Calculated properties

With GFN1-xTB (tight binding), we obtain for In3Al2P4As in R3m, #160 (remark: without LO-TO splitting) a maximum zone-center phonon frequency (no LO-TO splitting) of 420 1/cm. With PET-OMAD-S (machine-learned potential), we obtain for Ga3BNAs3 in Amm2, #38 (remark: without LO-TO splitting) a maximum zone-center phonon frequency (no LO-TO splitting) of 659 1/cm. Calculations on Co5Al3 in Im-3m, #229 with DFT (r2SCAN) (remark: without LO-TO splitting) yield a maximum zone-center phonon frequency (no LO-TO splitting) of 396 1/cm. With DFT-PBEsol, we obtain for Y2Co2RhSn in C2/m, #12 (remark: without LO-TO splitting) a maximum zone-center phonon frequency (no LO-TO splitting) of 296 1/cm.